Simulation summary

Task: estimate the HSE06 ΔSCF on r2SCAN+rVV10 geometries result for a C atom (bonded to 3 H and Si; one of 3 alike) of intact adsorbed SiHMe3 on am-HfO2 with a surface OH concentration of 6.7 per nm² (coverage 0.84 per nm²) (remark: its lab check passed, but had no case like this; one small patch, and a learned potential made the glass).
Answer: C 1s XPS peak position on a binding-energy scale zeroed at the adsorbate-free surface's vacuum level and calibrated with one measured line 289.11 eV

Q: What does RPBE ΔSCF on r2SCAN+rVV10 geometries give for a C atom (in C8H10O2Ru; bonded to 3 C and Ru; one of 2 alike) of the adsorbed product of the step Ru(dmbd)(CO)3 → Ru(dmbd)(CO)2* + CO* (dmbd = 2,3-dimethylbutadiene) on pristine ruthenium (0001) substrate (coverage 0.99 per nm²) (remark: its lab check passed, but had no case like this; the product may have lower forms; a charge-transfer final state, so the main line may lie higher)?
A: The C 1s core-electron binding energy (CEBE) from EF on a scale anchored to one measured line is 284.59 eV.

Task: estimate the HSE06 ΔSCF on r2SCAN+rVV10 geometries result for a C atom (bonded to 3 H and C; one of 2 alike) of gaseous isopropylamine (iPrNH2) (isolated molecule).
Answer: C 1s core-electron binding energy (CEBE) relative to vacuum after calibration to a single measured line 290.46 eV and XPS chemical shift of C 1s vs. C bonded to 4 H in CH4(g) -0.38 eV

Q: What does PBEsol ΔSCF on r2SCAN+rVV10 geometries give for a C atom (in C2HF3O2; bonded to 3 F and C) of reacted CF3COOH (inserted into a surface Si-Si bond) on Si(100)-(2×1) slab with one OH at the same end of every dimer in a row and one H at the opposite end (coverage 0.85 per nm²) (remark: other products may be lower; less sure, as electrons probably drifted into a level that the hole pulls down)?
A: The C 1s XPS peak position on a binding-energy scale zeroed at the adsorbate-free surface's vacuum level and calibrated with one measured line is 296.42 eV.

Task: estimate the r2SCAN ΔSCF on r2SCAN+rVV10 geometries result for a C atom (bonded to 2 H and 2 C) of intact adsorbed (2,4-dimethylpentadienyl)(ethylcyclopentadienyl)ruthenium on bare W(110) (coverage 0.88 per nm²) (remark: its lab check passed, but had no case like this; partly dissociated, with a bond stretched by over 18%).
Answer: C 1s core-electron binding energy (CEBE) from EF on a scale anchored to one measured line 285.06 eV

Task: estimate the PBEsol ΔSCF on r2SCAN+rVV10 geometries result for a C atom (in C6H10; bonded to 2 C, and to N of the surface) of reacted 3-hexyne (inserted into a surface Si-N bond) on amorphous Si3N4 bearing 4.3 NH2 groups and 4.3 NH groups per square nanometer (coverage 0.86 per nm²) (remark: its lab check passed, but had no case like this; one small patch, and a learned potential made the glass; the surface is metastable, as it has a lower form; other products may be lower).
Answer: C 1s XPS peak position on a binding-energy scale zeroed at the adsorbate-free surface's vacuum level and calibrated with one measured line 289.23 eV

Q: What does PBEsol ΔSCF on r2SCAN+rVV10 geometries give for a C atom (in C4H10Al; bonded to 3 H and C; one of 2 alike) of reacted AlEt3 (split into C4H10Al (on Co) and C2H5 (on Co)) on bare Co(0001) (coverage 1.19 per nm²) (remark: its lab check passed, but had no case like this; other products may be lower)?
A: The C 1s core-electron binding energy (CEBE) from EF on a scale anchored to one measured line is 284.25 eV.

Q: What does PBEsol ΔSCF on r2SCAN+rVV10 geometries give for a C atom (bonded to 2 H, C and Zn; one of 2 alike) of gaseous diethylzinc (ZnEt2) (isolated molecule) (remark: its lab check passed, but lacked some of these elements)?
A: The C 1s core-electron binding energy (CEBE) relative to vacuum after calibration to a single measured line is 289.62 eV and the XPS chemical shift of C 1s vs. C bonded to 4 H in CH4(g) is -1.22 eV.